Calculations on Hf2ScPt2Ag3 (Amm2) with r²SCAN-L yield a density of states within about 0.4 eV of the Fermi level of 0.532 states/eV per atom and an energy of mixing from Sc3Pt2Ag3 and Hf3Pt2Ag3 in the P-62m structure of -6.446 meV/atom.